First-principles data

Q: What does r2SCAN meta-GGA give for L12 Pd3Cu?
A: The unit cell dimension a is 3.838 angstrom, the density is 11.24 g/cc, the average nearest-neighbor distance is 2.714 angstrom and the average bond length from Pd to its 12 closest atoms is 2.714 angstrom.

Task: estimate the RPA@PBEsol result for CrRh (P4/mmm) (remark: doubtful: it includes the strain energy of another functional's geometry).
Answer: E_form -0.10 eV/atom

Q: What does vdW-DF3-opt2 give for Sc4Al3N7 (R3m) (remark: doubtful: it includes the strain energy of another functional's geometry)?
A: The E_form is -1.78 eV/atom.

Q: What does optB86b-vdW give for CoPtGe (F-43m) (keeping the RhPtGe lattice) (remark: doubtful)?
A: The total magnetic moment per atom is 0.00 μ_B/atom.

Task: estimate the r2SCAN-L result for CsNaCdSe2 (I-4m2).
Answer: computed smallest valence-to-conduction band gap at the same k-point 1.665 eV

Task: estimate the r2SCAN meta-GGA result for Ag2AuTlTiTe4 (P-42m).
Answer: wavenumber of the lowest-lying optical phonon at the Brillouin zone centre (negative if imaginary) 27.61 1/cm

Q: What does mBEEF give for Cs2PdTe2 (Immm)?
A: The hole effective mass mh* harmonically averaged over directions is 0.878 m_0.

Task: estimate the vdW-DF-cx result for ZrPtPdAu (Pmmm).
Answer: volume per atom 16.7 Å³ per atom

Task: estimate the r2SCAN meta-GGA result for ScMoSnN (P-3m1).
Answer: DOS within ~0.2 eV of EF 0.535 states/eV per atom

Task: estimate the r2SCAN meta-GGA result for BaSrNi2Ru2Ge4 (C222) (on the lattice of BaCaNi2Ru2Ge4) (remark: without LO-TO splitting).
Answer: highest optical phonon frequency at Γ 291 1/cm

Q: What does r2SCAN meta-GGA give for Co2AlGe (P4/mmm)?
A: The total magnetic moment per atom is 0.34 μ_B/atom.

Q: What does PET-OMAD-S (machine-learned potential) give for Cd3Sn3BiAs2Sb3 (Cm)?
A: The E_form is 0.02 eV/atom.